[GGA-PBEsol] Cs2AgBiCl6 double perovskite (Fm-3m): E_form = -1.39 eV per atom
[DFT-LDA] Cd2SnZn2Te5 (Imm2): E_form = -0.26 eV per atom